First-principles data

Al vacancy in the near-interface region of Si3N4 on polar-face Al0.25Ga0.75N, 1.4 Å into the Al0.25Ga0.75N from interface 2, the N face, (000-1), of Al0.25Ga0.75N against Si3N4, at a site bonded to 4 N / r²SCAN (remark: one site in one model; a metastable level in HSE06; includes a wider rearrangement of the stack; the same calculation in HSE06 missed its lab check) / transition level above valence band of Al0.25Ga0.75N (+3/+2): 0.78 eV / transition level above valence band of Al0.25Ga0.75N (+2/+1): 0.59 eV